| formula | symmetry | method | shortest distance from Al to its first shell of neighbours [Å] | longest distance from Al to its first shell of neighbours [Å] |
|---|---|---|---|---|
| ZnGaAlS2O2 | C2 | HSE | 1.776 | 1.776 |
| GaAlInB$_{2}$N$_{5}$ | Cm, No. 8 | r²SCAN | 1.859 | 1.908 |
| aluminium orthophosphate | P2$_{1}$, No. 4 | HSE | 1.725 | 1.737 |
| ordered Al$_{0.5}$Sc$_{0.5}$N | C2/m, No. 12 | r²SCAN | 2.045 | 2.192 |